{"compound": "OH-terminated amorphous InGaZnO4 (6.9 OH nm⁻²)", "system": "loss peak (mostly the O-H stretch of hydrogen-bonded OH bonded to two Zn) in the infrared difference spectrum (after less before, reacting groups only, field normal to the surface, 20 cm-1 line width) of the step O-H* + O-WF5* → (O)2WF4* + HF (earlier: WF6 binds at O-H and loses F as HF), 1.2 nm² cell", "method": "r²SCAN+rVV10", "remark": "not checked against measurements; one small patch, and a learned potential made the glass; the product may have lower forms", "decrease in IR intensity per cell (single-line equivalent, matched by peak height) [km/mol]": 60}
{"compound": "hydroxylated α-cristobalite SiO2(101) (single silanols, 4.9 OH/nm²)", "system": "loss peak (mostly the O-H stretch of weakly hydrogen-bonded OH bonded to Si; the highest in wavenumber of 3 such) in the infrared difference spectrum (after less before, reacting groups only, field normal to the surface, 20 cm-1 line width) of the step O-MoOCl3* + NH3 → O-MoOCl2(NH2)* + HCl (earlier: MoOCl4 binds at O-H and loses Cl as HCl), 1.6 nm² cell", "method": "r²SCAN+rVV10", "remark": "not checked against measurements; the product may have lower forms", "decrease in IR intensity per cell (single-line equivalent, matched by peak height) [km/mol]": 80}